r2SCAN+rVV10//rev-vdW-DF2 run on the reaction TiBr2* → TiBr* + Br* on Al-terminated Al3Ti(110) (remark: this method puts whole depositions too far uphill; the program warned about an electronic state) finished: reaction energy (each species adsorbed separately) = 0.54 eV
rev-vdW-DF2 run on BH3 adsorbed on bare Rh(111), coverage 1.01 per nm², intact (remark: the same calculation in r2SCAN+rVV10 missed its lab check; counts from the monomer, though the vapour can be largely dimers) finished: adsorption energy (negative if bound) = -2.68 eV
r2SCAN on HSE06 geometries run on 4H-carborundum, O incorporated on the C sublattice neighboring B incorporated on the Si sublattice, 4H polytype, charge 0, spin 1/2, on the hexagonal site of C and the quasi-cubic site of Si, about Cs symmetry, nucleus: O with 3 Si at 1.83 to 1.85 Å, part of the defect, 2.79 Å from the atom with the most spin finished: quadrupole coupling eQVzz/h of ¹⁷O = 6.44 MHz, net spin on the atom (in its Voronoi cell) = 0.028 electrons
HSE06 (relaxed in HSE06) run on interstitial molecular O₂ in amorphous gallium zinc oxide (Ga:Zn = 1:5), at a site beside a void where it rests at charge 0 as a triplet O2 molecule, with O bonded to Zn at 2.29 Å, and O bonded to Zn at 2.44 Å, Fermi level at the conduction band minimum, against O2 gas (remark: a learned potential made the glass; not checked against measurements, and a related check on crystals missed; without dispersion; one site in one model) finished: formation energy (charge -1) = 0.43 eV
ωB97M-V/SMD//B3LYP-D4 with 12 explicit outer waters run on aqueous [GaCl2(H2O)4]⁺, octahedral, singlet finished: total intrinsic atomic orbital charge on the outer waters = 0.58 e
transition-state theory on rev-vdW-DF2//r2SCAN+rVV10 run on bare Ru(0001), reaction HfCp(NMe2)3 → Hf(C5H5)(NMe2)2* + NMe2* (HfCp(NMe2)3 = (cyclopentadienyl)tris(dimethylamido)hafnium) at a full inhibitor layer of CF3COOH (bound by CF3COOH → C2O2F3* + ½ H2; 6.3 per nm²), less one molecule per cell,, 1.57 nm² cell, gas at 10 Pa (remark: not checked against measurements; an unconfirmed saddle; the adsorbed precursor is ionized, so this holds only at about one per cell; the inhibitors move aside, over an unknown barrier; the product can fall back, so it assumes a further step that takes 1 s; with estimated vibrations) finished: log10 of the net rate per site in s⁻¹, ignoring competing reactions (150 °C) = -34.0, log10 of the net rate per site in s⁻¹, ignoring competing reactions (250 °C) = -31.4, log10 of the net rate per site in s⁻¹, ignoring competing reactions (350 °C) = -29.6
optB88-vdW//rev-vdW-DF2 run on PtCl₂(ads) → PtCl(ads) + Cl(ads) on Si-terminated PtSi(011) (axes b < a < c) (remark: this method puts whole depositions too far uphill) finished: reaction energy (each species adsorbed separately) = -0.61 eV
HSE06 + Boltzmann transport with a constant mean free path run on orthorhombic Lu₂ReC₂ in Pnma, r2SCAN-relaxed structure, b < a < c (remark: the same calculation in r2SCAN missed its lab check) finished: apparent carrier density from the size of the mean Hall coefficient at 295 K = 1.73 ×10²² cm⁻³, Hall mobility at 295 K per nm of mean free path = 1.39 cm²/(V s)